{"compound": "gaseous CF2ClBr", "system": "name: bromochlorodifluoromethane", "method": "ωB97X-D3(BJ)", "max. bond angle Cl-C-F [°]": 110, "fluorine–carbon–fluorine angle [°]": 108}